r2SCAN + spin-orbit coupling run on indium aluminum nitride In3AlN4 (space group Cm, #8) (remark: The undoped crystal's own electrons and holes change the coefficient by 10 μV/K or more up to 10¹⁹ per cm³ at 900 K, and the second set's often at heavier doping and lower temperature too. Those values, of which some even have their sign reversed, hang on the gap, and on giving electrons and holes the same relaxation time. r2SCAN usually makes a gap too narrow. HSE06 gives these bands a gap of 1.42 eV) finished: intrinsic σ/τ along the most conductive axis at 600 K = 0.0047 ×10¹⁸ per Ω m s, intrinsic σ/τ along the most conductive axis at 900 K = 0.094 ×10¹⁸ per Ω m s, undoped electrical conductivity over relaxation time along the second principal axis at 600 K = 0.0041 ×10¹⁸ per Ω m s, undoped electrical conductivity over relaxation time along the second principal axis at 900 K = 0.087 ×10¹⁸ per Ω m s, σ/τ (no doping, third principal direction, T = 600 K) = 0.0038 ×10¹⁸ per Ω m s, σ/τ (no doping, third principal direction, T = 900 K) = 0.081 ×10¹⁸ per Ω m s
HSE06 + spin-orbit coupling run on hafnium palladium silicide HfPdSi (space group Pnma, #62) finished: ratio of electrical conductivity to relaxation time at room temperature without doping = 23 ×10¹⁸ per Ω m s, ratio of electrical conductivity to relaxation time at 600 K without doping = 27 ×10¹⁸ per Ω m s, ratio of electrical conductivity to relaxation time at 900 K without doping = 33 ×10¹⁸ per Ω m s
r2SCAN + spin-orbit coupling run on bismuth tin selenide Bi2Sn3Se6 (space group R-3m, #166) (remark: The undoped crystal's own electrons and holes change the coefficient by 10 μV/K or more up to 10¹⁹ per cm³ at 300 K, up to 10²⁰ at 600 K and up to 10²⁰ at 900 K, and the second set's often at heavier doping and lower temperature too. Those values hang on the overlap, and on giving electrons and holes the same relaxation time. r2SCAN can close a real gap. HSE06 gives these bands a gap of 0.06 eV) finished: relaxation-time-normalized electrical conductivity of the undoped crystal parallel to the a axis at room temperature = 2.1 ×10¹⁸ per Ω m s, relaxation-time-normalized electrical conductivity of the undoped crystal parallel to the a axis at 600 K = 6.4 ×10¹⁸ per Ω m s, relaxation-time-normalized electrical conductivity of the undoped crystal parallel to the a axis at 900 K = 11 ×10¹⁸ per Ω m s
HSE06 + spin-orbit coupling run on Cu2CdGeTe3Se (space group Cm) finished: ratio of electrical conductivity to relaxation time at room temperature without doping = 3.6e-05 ×10¹⁸ per Ω m s, ratio of electrical conductivity to relaxation time at 600 K without doping = 0.018 ×10¹⁸ per Ω m s, ratio of electrical conductivity to relaxation time at 900 K without doping = 0.19 ×10¹⁸ per Ω m s